Within BLYP, NbPd2 (space group Immm) is found to have a density of states within about 0.2 eV of the Fermi level of 0.609 states/eV per atom and a mean Fermi velocity of 5.436 10⁵ m/s.
AlCu2LaMg (space group I-4m2) was studied in PET-OMat-S (machine-learned potential) (remark: without LO-TO splitting), where its top optical phonon equals 286 cm-1.